Relaxed structures from a DFT study of these cases:
- bis(ethylcyclopentadienyl)ruthenium adsorbed on hydroxylated rutile SnO2(110), with 4.7 terminal OH and 4.7 bridging OH per nm²
- the reaction O-H* + Ru(EtCp)2 → O-Ru(EtCp)* + EtCpH (Ru(EtCp)2 = bis(ethylcyclopentadienyl)ruthenium) on hydroxylated rutile SnO2(110), with 4.7 terminal OH and 4.7 bridging OH per nm²

They can include metastable forms and reference structures, such as a clean host or a free molecule. Learned potentials proposed many of the starting structures, and made any amorphous part.

A slab (C14H42O108RuSn48), relaxed in r2SCAN+rVV10 with the first 90 atoms held:
213
Lattice="11.7086 0 0 4.0184 10.9974 0 0 0 37.5" pbc="T T F"
H 0.828 0.143 6.003
H 3.453 1.976 6.006
H 6.062 3.806 6
H 8.692 5.643 6.003
H 11.317 7.475 6.007
H 13.927 9.304 6.001
O 2.922 1.295 6.444
O 5.537 3.125 6.444
O 8.164 4.962 6.444
O 10.786 6.794 6.445
O 13.402 8.622 6.445
O 4.319 10.459 6.444
H 6.565 1.755 6.693
H 9.187 3.588 6.692
H 11.807 5.422 6.694
H 2.718 7.256 6.695
H 5.341 9.089 6.694
H 7.963 10.921 6.693
O 7.095 1.01 7.107
O 9.716 2.843 7.107
O 12.337 4.676 7.109
O 3.249 6.51 7.108
O 5.871 8.343 7.108
O 8.492 10.176 7.108
O 9.669 0.12 8.24
O 12.29 1.953 8.241
O 3.202 3.786 8.242
O 5.824 5.618 8.24
O 8.445 7.452 8.241
O 11.066 9.284 8.242
Sn 2.659 1.777 8.392
Sn 5.279 3.61 8.392
Sn 7.901 5.443 8.391
Sn 10.522 7.275 8.392
Sn 13.143 9.109 8.392
Sn 4.056 10.942 8.392
Sn 8.5 1.793 8.464
Sn 11.122 3.626 8.466
Sn 2.034 5.459 8.466
Sn 4.655 7.292 8.465
Sn 7.277 9.125 8.466
Sn 9.898 10.958 8.466
O 4.719 1.633 8.638
O 7.339 3.466 8.635
O 9.961 5.299 8.638
O 12.582 7.132 8.638
O 3.494 8.965 8.635
O 6.116 10.798 8.637
O 7.262 0.776 9.745
O 9.883 2.609 9.745
O 12.504 4.442 9.746
O 3.417 6.274 9.746
O 6.038 8.107 9.745
O 8.659 9.94 9.746
O 11.658 0.071 10.449
O 5.192 3.738 10.449
O 7.813 5.57 10.449
O 2.571 1.904 10.45
O 10.434 7.403 10.45
O 13.056 9.236 10.45
Sn 1.314 0.911 11.747
O 5.114 1.058 11.712
Sn 3.936 2.744 11.747
O 7.735 2.891 11.712
Sn 6.556 4.577 11.747
O 10.356 4.724 11.713
Sn 9.178 6.41 11.747
O 12.977 6.557 11.713
Sn 11.799 8.243 11.747
O 3.89 8.39 11.713
Sn 14.42 10.076 11.748
O 6.511 10.223 11.714
Sn 7.173 0.904 11.802
Sn 9.794 2.737 11.802
Sn 12.415 4.57 11.802
Sn 3.328 6.403 11.802
Sn 5.949 8.236 11.802
Sn 8.57 10.069 11.802
O 9.226 0.759 11.857
O 11.847 2.592 11.857
O 2.76 4.425 11.858
O 5.381 6.258 11.858
O 8.002 8.091 11.858
O 10.623 9.924 11.857
O 2.657 1.782 13.054
O 5.278 3.615 13.054
O 7.899 5.448 13.054
O 10.52 7.28 13.054
O 13.141 9.114 13.054
O 4.054 10.947 13.054
O 7.124 0.977 13.848
O 9.744 2.809 13.849
O 12.365 4.643 13.849
O 3.276 6.476 13.849
O 5.898 8.308 13.848
O 8.52 10.141 13.849
O 9.642 0.166 15.045
O 12.264 1.999 15.045
O 3.175 3.831 15.045
O 5.796 5.663 15.045
O 8.418 7.498 15.045
O 11.039 9.329 15.043
Sn 11.695 0.021 15.099
Sn 2.608 1.853 15.1
Sn 5.228 3.686 15.1
Sn 7.849 5.519 15.099
Sn 10.471 7.351 15.099
Sn 13.092 9.185 15.098
Sn 5.846 0.013 15.151
O 4.667 1.699 15.194
Sn 8.466 1.847 15.158
O 7.287 3.532 15.19
Sn 11.088 3.679 15.154
O 9.909 5.365 15.194
Sn 13.708 5.512 15.156
O 12.529 7.198 15.194
Sn 4.62 7.345 15.154
O 3.442 9.032 15.193
Sn 7.242 9.178 15.155
O 6.064 10.864 15.191
O 7.21 0.845 16.454
O 9.836 2.682 16.453
O 12.452 4.517 16.456
O 3.363 6.352 16.456
O 5.986 8.181 16.451
O 8.611 10.018 16.454
O 11.607 0.15 17.156
O 2.522 1.981 17.16
O 5.135 3.813 17.158
O 7.761 5.65 17.155
O 10.382 7.482 17.159
O 13.001 9.312 17.154
O 7.683 2.957 18.232
O 5.068 1.123 18.286
O 10.305 4.789 18.271
O 12.926 6.619 18.273
O 3.841 8.453 18.268
O 6.454 10.286 18.253
Sn 1.28 0.963 18.437
Sn 3.902 2.796 18.443
Sn 6.523 4.628 18.432
Sn 9.143 6.461 18.436
Sn 11.767 8.293 18.435
Sn 14.389 10.125 18.429
Sn 7.124 0.98 18.51
Sn 9.74 2.811 18.509
Sn 12.364 4.643 18.513
Sn 3.278 6.476 18.514
Sn 5.9 8.309 18.506
Sn 8.518 10.142 18.507
O 9.202 0.798 18.661
O 11.818 2.635 18.672
O 2.732 4.467 18.671
O 5.356 6.302 18.665
O 7.976 8.133 18.659
O 10.599 9.97 18.689
O 2.69 1.735 19.801
O 5.309 3.582 19.798
O 7.93 5.405 19.794
O 10.547 7.248 19.798
O 13.177 9.075 19.785
O 4.081 10.909 19.797
H 3.222 0.97 20.188
H 5.853 2.838 20.203
H 8.465 4.653 20.196
H 11.077 6.504 20.214
H 13.704 8.332 20.21
H 4.613 10.163 20.207
O 6.942 1.568 20.436
O 8.208 10.597 20.448
O 9.444 3.273 20.459
O 12.104 5.125 20.465
O 3.019 6.96 20.463
O 5.651 8.798 20.459
H 8.826 2.619 20.828
H 7.627 9.931 20.847
H 11.584 4.44 20.908
H 2.483 6.284 20.9
H 5.127 8.117 20.904
H 6.647 0.91 21.087
H 10.645 9.548 21.457
H 8.873 0.027 21.769
H 4.593 1.534 22.295
C 11.192 9.699 22.378
C 12.376 10.481 22.546
H 6.819 3.01 22.685
H 2.712 0.066 22.762
H 7.846 9.743 23.125
C 5.138 1.629 23.223
C 6.32 2.407 23.428
C 7.068 10.383 23.547
C 10.863 9.13 23.646
Ru 6.771 0.302 23.815
H 6.22 9.759 23.83
H 10.027 8.477 23.852
C 12.773 10.39 23.913
H 13.633 10.876 24.349
C 4.794 0.99 24.459
C 11.838 9.554 24.606
C 3.588 0.152 24.747
C 6.717 2.254 24.79
H 2.799 0.806 25.141
H 7.572 2.718 25.257
C 5.778 1.383 25.423
H 7.853 10.454 25.555
C 11.902 9.124 26.038
H 12.403 8.15 26.088
H 10.882 8.959 26.398
H 5.791 1.074 26.458
H 13.674 10.21 26.669
H 8.147 0.099 26.887
C 12.624 10.108 26.949
H 12.591 9.775 27.987

A slab (C14H42O108RuSn48), relaxed in r2SCAN+rVV10 with the first 90 atoms held:
213
Lattice="11.7086 0 0 4.0184 10.9974 0 0 0 37.5" pbc="T T F"
H 0.828 0.143 6.003
H 3.453 1.976 6.006
H 6.062 3.806 6
H 8.692 5.643 6.003
H 11.317 7.475 6.007
H 13.927 9.304 6.001
O 2.922 1.295 6.444
O 5.537 3.125 6.444
O 8.164 4.962 6.444
O 10.786 6.794 6.445
O 13.402 8.622 6.445
O 4.319 10.459 6.444
H 6.565 1.755 6.693
H 9.187 3.588 6.692
H 11.807 5.422 6.694
H 2.718 7.256 6.695
H 5.341 9.089 6.694
H 7.963 10.921 6.693
O 7.095 1.01 7.107
O 9.716 2.843 7.107
O 12.337 4.676 7.109
O 3.249 6.51 7.108
O 5.871 8.343 7.108
O 8.492 10.176 7.108
O 9.669 0.12 8.24
O 12.29 1.953 8.241
O 3.202 3.786 8.242
O 5.824 5.618 8.24
O 8.445 7.452 8.241
O 11.066 9.284 8.242
Sn 2.659 1.777 8.392
Sn 5.279 3.61 8.392
Sn 7.901 5.443 8.391
Sn 10.522 7.275 8.392
Sn 13.143 9.109 8.392
Sn 4.056 10.942 8.392
Sn 8.5 1.793 8.464
Sn 11.122 3.626 8.466
Sn 2.034 5.459 8.466
Sn 4.655 7.292 8.465
Sn 7.277 9.125 8.466
Sn 9.898 10.958 8.466
O 4.719 1.633 8.638
O 7.339 3.466 8.635
O 9.961 5.299 8.638
O 12.582 7.132 8.638
O 3.494 8.965 8.635
O 6.116 10.798 8.637
O 7.262 0.776 9.745
O 9.883 2.609 9.745
O 12.504 4.442 9.746
O 3.417 6.274 9.746
O 6.038 8.107 9.745
O 8.659 9.94 9.746
O 11.658 0.071 10.449
O 5.192 3.738 10.449
O 7.813 5.57 10.449
O 2.571 1.904 10.45
O 10.434 7.403 10.45
O 13.056 9.236 10.45
Sn 1.314 0.911 11.747
O 5.114 1.058 11.712
Sn 3.936 2.744 11.747
O 7.735 2.891 11.712
Sn 6.556 4.577 11.747
O 10.356 4.724 11.713
Sn 9.178 6.41 11.747
O 12.977 6.557 11.713
Sn 11.799 8.243 11.747
O 3.89 8.39 11.713
Sn 14.42 10.076 11.748
O 6.511 10.223 11.714
Sn 7.173 0.904 11.802
Sn 9.794 2.737 11.802
Sn 12.415 4.57 11.802
Sn 3.328 6.403 11.802
Sn 5.949 8.236 11.802
Sn 8.57 10.069 11.802
O 9.226 0.759 11.857
O 11.847 2.592 11.857
O 2.76 4.425 11.858
O 5.381 6.258 11.858
O 8.002 8.091 11.858
O 10.623 9.924 11.857
O 2.657 1.782 13.054
O 5.278 3.615 13.054
O 7.899 5.448 13.054
O 10.52 7.28 13.054
O 13.141 9.114 13.054
O 4.054 10.947 13.054
O 9.742 2.808 13.849
O 12.365 4.643 13.848
O 3.277 6.477 13.849
O 5.899 8.308 13.85
O 7.123 0.976 13.85
O 8.52 10.141 13.851
O 9.641 0.165 15.046
O 12.263 1.999 15.046
O 3.176 3.832 15.046
O 5.795 5.663 15.047
O 8.417 7.497 15.049
O 11.038 9.329 15.045
Sn 11.695 0.021 15.098
Sn 2.608 1.853 15.1
Sn 5.228 3.685 15.102
Sn 7.848 5.519 15.099
Sn 10.47 7.352 15.098
Sn 13.091 9.184 15.097
Sn 5.845 0.013 15.156
O 4.667 1.699 15.196
Sn 8.464 1.845 15.157
O 7.287 3.532 15.194
Sn 11.086 3.679 15.152
O 9.908 5.365 15.194
Sn 13.709 5.513 15.153
O 12.529 7.198 15.194
Sn 4.621 7.345 15.154
O 3.442 9.031 15.195
Sn 7.242 9.179 15.157
O 6.064 10.864 15.192
O 7.209 0.847 16.46
O 9.832 2.683 16.452
O 12.454 4.516 16.45
O 3.365 6.35 16.455
O 5.986 8.179 16.454
O 8.609 10.019 16.459
O 11.606 0.148 17.154
O 2.524 1.979 17.158
O 5.138 3.812 17.163
O 7.756 5.647 17.157
O 10.38 7.484 17.156
O 12.999 9.314 17.155
O 5.07 1.124 18.294
O 7.683 2.955 18.258
O 10.305 4.791 18.26
O 12.925 6.62 18.269
O 3.839 8.45 18.273
O 6.452 10.284 18.252
Sn 1.28 0.963 18.435
Sn 3.9 2.794 18.444
Sn 6.523 4.626 18.439
Sn 9.141 6.461 18.431
Sn 11.764 8.294 18.432
Sn 14.39 10.123 18.426
Sn 7.124 0.978 18.519
Sn 9.743 2.813 18.505
Sn 12.365 4.641 18.502
Sn 3.277 6.475 18.512
Sn 5.9 8.308 18.509
Sn 8.513 10.146 18.514
O 9.204 0.799 18.667
O 11.819 2.635 18.658
O 2.733 4.469 18.669
O 5.353 6.3 18.673
O 7.977 8.134 18.664
O 10.594 9.967 18.696
O 2.683 1.742 19.796
O 5.306 3.581 19.805
O 7.932 5.41 19.797
O 10.551 7.238 19.794
O 13.173 9.07 19.788
O 4.078 10.91 19.792
H 3.21 0.983 20.202
H 5.83 2.844 20.233
H 8.47 4.663 20.201
H 11.081 6.484 20.195
H 13.699 8.32 20.199
H 4.605 10.171 20.215
O 6.946 1.519 20.464
O 9.488 3.305 20.453
O 12.099 5.115 20.453
O 3.003 6.955 20.468
O 5.65 8.794 20.461
O 8.189 10.61 20.455
H 8.932 2.632 20.874
H 11.55 4.439 20.876
H 2.468 6.269 20.894
H 5.143 8.104 20.911
H 7.623 9.935 20.858
H 6.702 0.794 21.058
H 9.167 0.264 21.201
H 10.152 9.165 21.52
C 9.31 0.182 22.266
H 9.542 6.247 22.271
H 11.907 7.075 22.274
H 14.33 9.187 22.487
C 10.211 9.31 22.589
H 5.178 0.285 22.885
H 10.627 4.998 22.903
C 13.935 10.084 22.948
H 8.441 2.094 23.055
C 10.222 5.994 23.088
C 8.929 1.149 23.246
C 11.337 7.037 23.206
C 9.711 10.435 23.313
C 10.789 8.39 23.52
Ru 11.873 10.287 23.621
H 9.633 5.953 24.006
H 12.041 6.742 23.99
C 13.937 10.362 24.353
C 9.305 0.648 24.528
C 9.977 10.218 24.7
C 10.632 8.955 24.826
H 14.422 8.451 25.12
C 14.551 9.498 25.409
H 3.924 9.678 25.418
H 9.149 1.15 25.47
H 9.717 10.884 25.508
H 10.952 8.491 25.747
H 12.909 9.595 26.815
C 13.992 9.729 26.806
H 14.205 10.741 27.156
H 14.433 9.034 27.521

A slab (H24O108Sn48), relaxed in r2SCAN+rVV10 with the first 90 atoms held:
180
Lattice="11.7086 0 0 4.0184 10.9974 0 0 0 37.5" pbc="T T F"
H 0.828 0.143 6.003
H 3.453 1.976 6.006
H 6.062 3.806 6
H 8.692 5.643 6.003
H 11.317 7.475 6.007
H 13.927 9.304 6.001
O 2.922 1.295 6.444
O 5.537 3.125 6.444
O 8.164 4.962 6.444
O 10.786 6.794 6.445
O 13.402 8.622 6.445
O 4.319 10.459 6.444
H 6.565 1.755 6.693
H 9.187 3.588 6.692
H 11.807 5.422 6.694
H 2.718 7.256 6.695
H 5.341 9.089 6.694
H 7.963 10.921 6.693
O 7.095 1.01 7.107
O 9.716 2.843 7.107
O 12.337 4.676 7.109
O 3.249 6.51 7.108
O 5.871 8.343 7.108
O 8.492 10.176 7.108
O 9.669 0.12 8.24
O 12.29 1.953 8.241
O 3.202 3.786 8.242
O 5.824 5.619 8.24
O 8.445 7.452 8.241
O 11.066 9.284 8.242
Sn 2.659 1.777 8.392
Sn 5.279 3.61 8.392
Sn 7.901 5.443 8.391
Sn 10.522 7.275 8.392
Sn 13.143 9.109 8.392
Sn 4.056 10.942 8.392
Sn 8.5 1.793 8.465
Sn 11.122 3.626 8.466
Sn 2.034 5.459 8.466
Sn 4.655 7.292 8.465
Sn 7.277 9.125 8.466
Sn 9.898 10.958 8.466
O 4.719 1.633 8.638
O 7.339 3.466 8.635
O 9.961 5.299 8.638
O 12.582 7.132 8.639
O 3.494 8.965 8.635
O 6.116 10.798 8.637
O 7.262 0.776 9.745
O 9.883 2.609 9.745
O 12.504 4.442 9.746
O 3.417 6.274 9.745
O 6.038 8.107 9.745
O 8.659 9.94 9.746
O 11.658 0.071 10.449
O 2.571 1.904 10.45
O 5.192 3.738 10.449
O 7.813 5.571 10.449
O 10.434 7.403 10.45
O 13.055 9.236 10.45
Sn 1.314 0.911 11.747
O 5.114 1.058 11.712
Sn 3.936 2.744 11.747
O 7.735 2.891 11.712
Sn 6.556 4.577 11.747
O 10.356 4.724 11.713
Sn 9.178 6.41 11.747
O 12.977 6.557 11.713
Sn 11.799 8.243 11.747
O 3.89 8.39 11.713
Sn 14.42 10.076 11.748
O 6.511 10.223 11.714
Sn 7.173 0.905 11.802
Sn 9.794 2.737 11.802
Sn 12.415 4.57 11.802
Sn 3.328 6.403 11.802
Sn 5.949 8.236 11.802
Sn 8.57 10.069 11.803
O 9.226 0.759 11.857
O 11.847 2.592 11.857
O 2.76 4.425 11.858
O 5.381 6.258 11.858
O 8.002 8.091 11.858
O 10.623 9.924 11.857
O 2.657 1.782 13.054
O 5.278 3.615 13.054
O 7.899 5.448 13.054
O 10.52 7.281 13.055
O 13.141 9.114 13.055
O 4.054 10.947 13.054
O 7.125 0.972 13.846
O 9.746 2.805 13.847
O 12.369 4.639 13.847
O 8.517 10.133 13.85
O 3.284 6.474 13.851
O 5.901 8.306 13.853
O 3.176 3.833 15.046
O 11.039 9.329 15.046
Sn 5.841 0.011 15.15
Sn 11.698 0.014 15.099
O 9.644 0.163 15.054
Sn 2.609 1.854 15.097
O 12.263 1.994 15.054
Sn 5.229 3.683 15.1
Sn 7.85 5.517 15.1
O 5.797 5.661 15.052
Sn 10.472 7.35 15.099
O 8.418 7.495 15.053
Sn 13.091 9.181 15.097
O 4.666 1.698 15.181
Sn 8.465 1.844 15.151
O 7.289 3.529 15.184
Sn 11.09 3.679 15.15
O 9.91 5.362 15.186
Sn 13.711 5.515 15.157
O 12.53 7.197 15.178
Sn 4.626 7.345 15.165
O 3.441 9.029 15.194
Sn 7.239 9.174 15.171
O 6.064 10.865 15.19
O 7.205 0.853 16.449
O 9.833 2.683 16.448
O 12.451 4.52 16.451
O 3.353 6.37 16.461
O 5.976 8.19 16.471
O 8.602 10.033 16.454
O 11.62 0.122 17.163
O 2.529 1.981 17.152
O 5.143 3.792 17.155
O 7.771 5.628 17.154
O 10.404 7.463 17.151
O 13.007 9.293 17.154
O 5.061 1.12 18.282
O 7.681 2.953 18.268
O 10.306 4.783 18.277
O 12.928 6.62 18.27
O 3.857 8.472 18.348
O 6.443 10.283 18.279
Sn 1.292 0.962 18.419
Sn 3.902 2.794 18.445
Sn 6.519 4.625 18.429
Sn 9.149 6.46 18.426
Sn 11.763 8.29 18.443
Sn 14.377 10.118 18.424
Sn 7.118 0.975 18.505
Sn 9.74 2.81 18.496
Sn 12.368 4.645 18.509
Sn 3.28 6.479 18.522
Sn 8.515 10.14 18.515
O 9.19 0.795 18.645
O 5.341 6.278 18.615
O 8.007 8.137 18.585
Sn 5.916 8.296 18.555
O 11.826 2.638 18.66
O 2.733 4.465 18.663
O 10.598 9.966 18.663
O 2.682 1.734 19.797
O 5.309 3.577 19.799
O 7.929 5.412 19.788
O 10.549 7.24 19.795
O 13.171 9.08 19.799
O 4.026 10.989 19.793
H 3.208 0.975 20.201
H 5.839 2.835 20.213
H 8.452 4.682 20.215
H 11.079 6.496 20.21
H 13.705 8.333 20.21
H 11.327 0.565 20.465
O 6.891 1.464 20.46
O 9.499 3.194 20.466
O 12.109 5.124 20.461
O 2.999 6.947 20.468
O 5.976 8.517 20.519
O 8.222 10.595 20.461
H 8.852 2.57 20.831
H 6.387 0.781 20.924
H 11.589 4.443 20.909
H 2.465 6.264 20.898
H 5.249 8.044 20.942
H 7.645 9.918 20.853

A slab (C7H32O108RuSn48), relaxed in r2SCAN+rVV10 with the first 90 atoms held:
196
Lattice="11.7086 0 0 4.0184 10.9974 0 0 0 37.5" pbc="T T F"
H 0.828 0.143 6.003
H 3.453 1.976 6.006
H 6.062 3.806 6
H 8.692 5.643 6.003
H 11.317 7.475 6.007
H 13.927 9.304 6.001
O 2.922 1.295 6.444
O 5.537 3.125 6.444
O 8.164 4.962 6.444
O 10.786 6.794 6.445
O 13.402 8.622 6.445
O 4.319 10.459 6.444
H 6.565 1.755 6.693
H 9.187 3.588 6.692
H 11.807 5.422 6.694
H 2.718 7.256 6.695
H 5.341 9.089 6.694
H 7.963 10.921 6.693
O 7.095 1.01 7.107
O 9.716 2.843 7.107
O 12.337 4.676 7.109
O 3.249 6.51 7.108
O 5.871 8.343 7.108
O 8.492 10.176 7.108
O 9.669 0.12 8.24
O 12.29 1.953 8.241
O 3.202 3.786 8.242
O 5.824 5.619 8.24
O 8.445 7.452 8.241
O 11.066 9.284 8.242
Sn 2.659 1.777 8.392
Sn 5.279 3.61 8.392
Sn 7.901 5.443 8.391
Sn 10.522 7.275 8.392
Sn 13.143 9.109 8.392
Sn 4.056 10.942 8.392
Sn 8.5 1.793 8.465
Sn 11.122 3.626 8.466
Sn 2.034 5.459 8.466
Sn 4.655 7.292 8.465
Sn 7.277 9.125 8.466
Sn 9.898 10.958 8.466
O 4.719 1.633 8.638
O 7.339 3.466 8.635
O 9.961 5.299 8.638
O 12.582 7.132 8.639
O 3.494 8.965 8.635
O 6.116 10.798 8.637
O 7.262 0.776 9.745
O 9.883 2.609 9.745
O 12.504 4.442 9.746
O 3.417 6.274 9.745
O 6.038 8.107 9.745
O 8.659 9.94 9.746
O 11.658 0.071 10.449
O 2.571 1.904 10.45
O 5.192 3.738 10.449
O 7.813 5.571 10.449
O 10.434 7.403 10.45
O 13.055 9.236 10.45
Sn 1.314 0.911 11.747
O 5.114 1.058 11.712
Sn 3.936 2.744 11.747
O 7.735 2.891 11.712
Sn 6.556 4.577 11.747
O 10.356 4.724 11.713
Sn 9.178 6.41 11.747
O 12.977 6.557 11.713
Sn 11.799 8.243 11.747
O 3.89 8.39 11.713
Sn 14.42 10.076 11.748
O 6.511 10.223 11.714
Sn 7.173 0.905 11.802
Sn 9.794 2.737 11.802
Sn 12.415 4.57 11.802
Sn 3.328 6.403 11.802
Sn 5.949 8.236 11.802
Sn 8.57 10.069 11.803
O 9.226 0.759 11.857
O 11.847 2.592 11.857
O 2.76 4.425 11.858
O 5.381 6.258 11.858
O 8.002 8.091 11.858
O 10.623 9.924 11.857
O 2.657 1.782 13.054
O 5.278 3.615 13.054
O 7.899 5.448 13.054
O 10.52 7.281 13.055
O 13.141 9.114 13.055
O 4.054 10.947 13.054
O 8.521 10.143 13.846
O 7.128 0.979 13.852
O 9.743 2.806 13.854
O 12.367 4.641 13.853
O 3.279 6.474 13.855
O 5.893 8.304 13.851
Sn 5.85 0.017 15.145
Sn 11.695 0.018 15.1
O 9.642 0.164 15.061
Sn 2.607 1.852 15.098
O 12.263 1.996 15.058
Sn 5.229 3.686 15.099
O 3.176 3.831 15.061
Sn 7.85 5.516 15.099
O 5.797 5.666 15.058
Sn 10.47 7.35 15.096
O 8.416 7.495 15.05
Sn 7.238 9.174 15.137
Sn 13.094 9.183 15.099
O 11.04 9.33 15.056
O 4.665 1.699 15.202
Sn 8.466 1.846 15.166
O 7.287 3.532 15.201
Sn 11.086 3.678 15.154
O 9.908 5.364 15.201
Sn 13.709 5.513 15.158
O 12.53 7.197 15.202
Sn 4.62 7.345 15.163
O 3.443 9.03 15.201
O 6.064 10.862 15.204
O 8.603 10.012 16.432
O 7.201 0.854 16.47
O 9.835 2.684 16.465
O 12.452 4.515 16.461
O 3.364 6.355 16.468
O 5.984 8.2 16.469
O 11.614 0.132 17.17
O 2.514 1.975 17.167
O 5.145 3.815 17.163
O 7.759 5.648 17.165
O 10.381 7.472 17.157
O 13.015 9.304 17.165
O 5.035 1.11 18.286
O 7.685 2.957 18.28
O 10.307 4.782 18.29
O 12.93 6.615 18.28
O 3.848 8.456 18.315
O 6.481 10.297 18.349
Sn 1.273 0.965 18.439
Sn 3.901 2.801 18.429
Sn 6.525 4.626 18.447
Sn 9.147 6.454 18.434
Sn 11.77 8.285 18.428
Sn 7.114 0.977 18.534
Sn 9.741 2.807 18.518
Sn 12.368 4.64 18.511
Sn 3.282 6.475 18.522
Sn 5.906 8.307 18.526
Sn 8.537 10.128 18.456
Sn 14.383 10.126 18.45
O 9.201 0.799 18.684
O 11.818 2.634 18.685
O 2.735 4.468 18.676
O 5.358 6.301 18.69
O 7.985 8.136 18.683
O 10.593 9.947 18.658
O 2.66 1.785 19.818
O 5.312 3.557 19.804
O 7.932 5.415 19.812
O 10.56 7.231 19.794
O 13.166 9.067 19.814
O 4.086 10.912 19.817
H 5.832 2.794 20.203
H 8.461 4.663 20.215
H 11.089 6.477 20.196
H 13.7 8.314 20.21
H 4.619 10.172 20.224
H 3.176 1.074 20.255
O 6.778 1.354 20.476
O 9.459 3.266 20.48
O 12.107 5.117 20.473
O 2.997 6.937 20.479
O 5.699 8.785 20.494
O 8.375 10.546 20.505
H 8.872 2.596 20.862
H 11.578 4.428 20.9
H 2.441 6.255 20.883
H 5.185 8.099 20.941
H 7.78 9.893 20.907
Ru 5.927 0.191 21.812
H 8.895 7.789 21.89
H 11.392 8.191 22.116
H 9.748 6.379 22.501
C 9.474 7.409 22.734
C 10.718 8.253 22.976
H 12.46 10.637 22.96
C 11.42 10.761 23.227
C 10.435 9.693 23.252
C 6.752 0.986 23.572
H 7.202 1.965 23.619
H 8.83 7.389 23.616
C 9.193 10.275 23.641
H 8.249 9.755 23.701
C 5.356 0.687 23.779
H 11.278 7.85 23.83
H 4.586 1.405 24.02
